First-principles data

A C atom (in C8H20N2OTa; bonded to 2 H, N and C; one of 2 alike) of the adsorbed product of the step O-Ta(NtBu)(NEt2)2* + H2O → O-Ta(NtBu)(NEt2)(OH)* + HNEt2 (earlier: Ta(NtBu)(NEt2)3 binds at O-H and loses NEt2 as HNEt2) on HfO2(-111) (monoclinic, hydroxylated, 2.3 terminal OH nm⁻² + 2.3 bridging OH nm⁻²) (adsorbate coverage of 0.76 per nm²) was studied in r2SCAN+rVV10 (remark: the product may have lower forms), where its shortest bond length C-H equals 1.09 Å, its longest bond length C-H equals 1.10 Å, its bond length C-N equals 1.47 Å, its bond length C-C equals 1.52 Å and its height above the adsorbate-free surface's top heavy atom equals 3.1 Å. A C atom (bonded to 3 H and Zn; one of 2 alike) of intact adsorbed ZnMe2 on bare TiN(100) (coverage 0.86 per nm²) was studied in r2SCAN+rVV10, where its shortest bond length C-H equals 1.09 Å, its longest bond length C-H equals 1.10 Å, its bond length C-Zn equals 1.98 Å and its height above the adsorbate-free surface's top heavy atom equals 2.7 Å.